Computed values

| crystal | symmetry | functional | density [g/cm³] | energy above competing phases [meV/atom] | cohesive energy [eV/atom] | states at Fermi level [per eV per atom] |
|---|---|---|---|---|---|---|
| orthorhombic GaRhNiMn4Si | Pmm2, orthorhombic | r²SCAN | 7.74 | 49 | 4.20 | 0.42 |